Simulation summary

formula  symmetry  system  theory  result
(110)-oriented BaZn2Si2O7 surface  Cmcm  -  r2SCAN meta-GGA  ionization potential 6.53 eV
CuCdAlTe3  C2221  temperature: 600, bands: hse06, carriers: electrons, doping: 19  strained cells' levels (r2SCAN, without spin-orbit coupling)  electrons' deformation potential 6.2 eV
(210)-oriented SrGaP surface  Pnma  -  r2SCAN meta-GGA  surface energy 0.69 J/m²
(010)-oriented Hf2CuGa3 surface  Cm  -  r2SCAN+rVV10  work function 4.51 eV